DFT results

According to DFT (r2SCAN), TlNO3 (R3m, no. 160) (in the KNO3 lattice) has a calculated minimum vertical band gap of 3.506 eV.
According to DFT (PBEsol), LaSc2LuO6 (P3m1) (on the lattice of LaY2LuO6) has a calculated minimum vertical band gap of 3.300 eV.
At the DFT (PBEsol) level, AgNaF6 (R-3, no. 148) ([1-100] axis strained by +2%, remaining dimensions unchanged) shows a calculated minimum vertical band gap of 1.681 eV.
According to evGW@r2SCAN, ordered Sn0.5Ge0.25Si0.25 (P-4m2, no. 115) (-1.5% biaxial strain parallel to (001)) (remark: doubtful) has a calculated minimum vertical band gap of 0.801 eV.
According to DD-RSH-CAM, ordered Sc0.5In0.5N (Pmmn, no. 59) has a calculated minimum vertical band gap of 3.042 eV.
According to TASK, AlB3SbAs3 (Pm, no. 6) has a calculated minimum vertical band gap of 1.033 eV.
At the DFT (LDA) level, TaAlPb2O6 (Fm-3m, no. 225) (at 3 GPa) shows a calculated minimum vertical band gap of 2.639 eV.
At the DFT (LDA) level, Ga5In3Se5S3 (P3m1, no. 156) (at 3 GPa) shows a calculated minimum vertical band gap of 0.628 eV.
According to HSE12, ordered Cd0.6Hg0.4Se (I-4m2, no. 119) (uniaxial strain ε = -2% along [100]) has a calculated minimum vertical band gap of 0.933 eV, an E_strain of 1.769 meV atom⁻¹ and a uniaxial stress (tension positive) of -0.971 GPa.
At the hybrid DFT (HSE06) level, BiCa4Te2Br (I4/mmm, no. 139) shows a calculated minimum vertical band gap of 1.821 eV.
According to DFT (r2SCAN), Al4NP2As (Pmm2, no. 25) (uniaxial strain ε = +0.5% along [001]) has a calculated minimum vertical band gap of 1.183 eV.
According to hybrid DFT (HSE06), BaMg2SbBi (P3m1) has a calculated minimum vertical band gap of 1.496 eV.
At the DFT (LDA) level, ZnMgLi2As2 (P-4m2, no. 115) shows a calculated minimum vertical band gap of 0.881 eV.
According to sX-LDA, B3PAsSb (P3m1, no. 156) (uniaxial strain ε = -1.6% along [0001]) has a calculated minimum vertical band gap of 1.802 eV.
At the hybrid DFT (HSE06) level, CsK2TlCl4 (P2/m) (+0.8% biaxial strain in the (001) plane) shows a calculated minimum vertical band gap of 5.182 eV, an E_strain of 0.305 meV atom⁻¹ and a mean in-plane normal stress in the tension-positive convention of 0.171 GPa.
According to r2SCAN+rVV10, Al2In2Sc3N7 (R-3m, no. 166) has a calculated minimum vertical band gap of 1.593 eV.
At the hybrid DFT (HSE06) level, Al6As5Sb (C222, no. 21) (at 1 GPa) shows a calculated minimum vertical band gap of 1.833 eV.
According to DFT (PBEsol), Al2GaScN4 (Pmm2, no. 25) (+3% biaxial strain parallel to (001)) has a calculated minimum vertical band gap of 2.742 eV.
At the evGW0@r2SCAN level, BiCuO2 (P63/mmc) shows a calculated minimum vertical band gap of 2.007 eV.
At the rev-vdW-DF2 level, wurtzite InSb (+3.6% shear deformation between [1-100] and [0001]) (remark: doubtful: the gap is so narrow that the bands may be crossed or inverted) shows a calculated minimum vertical band gap of 0.036 eV. When unstrained InSb (F-43m) is measured, the band gap is 0.17 eV (298 K, direct).
At the DSH level, c-BAs (at 6 GPa) shows a calculated minimum vertical band gap of 4.277 eV. In the lab, BAs (F-43m) at ambient pressure shows a smallest direct gap of 4.12 eV (298 K, ellipsometry).
According to r2SCAN0, ZnSn3O4 (Amm2, no. 38) has a calculated minimum vertical band gap of 3.892 eV.
According to DD-r2SCANH, ZnK2Cl4 (I4/mmm, no. 139) has a calculated minimum vertical band gap of 7.208 eV.
At the DFT (LDA) level, RbCdBiI6 (P312) (at 6 GPa) shows a calculated minimum vertical band gap of 2.427 eV.
According to hybrid DFT (HSE06), delafossite CuAlO2 (R-3m) (+1.5% biaxial strain in the (10-10) plane, other dimensions held) has a calculated minimum vertical band gap of 4.028 eV.
At the DFT (LDA) level, As2OSeS (P1, no. 1) (-0.8% biaxial strain parallel to (010)) shows a calculated minimum vertical band gap of 0.791 eV.
At the HSE06+D3(BJ) level, Sn2HfO6 (R-3, no. 148) (at 2 GPa) shows a calculated minimum vertical band gap of 4.234 eV.
At the r2SCAN0 level, SrIn2O4 (P21/m) shows a calculated minimum vertical band gap of 4.767 eV. Measurements on SrIn2O4 (tunnel structure, Pnma) find a band gap of 3.6 eV.
At the DFT (r2SCAN) level, rhombohedral perovskite NbKO3 (+1.6% biaxial strain parallel to (11-20)) shows a calculated minimum vertical band gap of 3.680 eV.
At the hybrid DFT (HSE06) level, ordered Hg0.75Zn0.25Te (Pm, no. 6) (uniaxial strain ε = -3.6% along [100]) shows a calculated minimum vertical band gap of 0.537 eV.
At the TM level, TiZr2SiO8 (Imm2, no. 44) (in the Zr2TiGeO8 lattice) shows a calculated minimum vertical band gap of 2.448 eV.
According to r2SCAN+D3(BJ), Na2GeN2 (I4/mmm, no. 139) has a calculated minimum vertical band gap of 1.007 eV.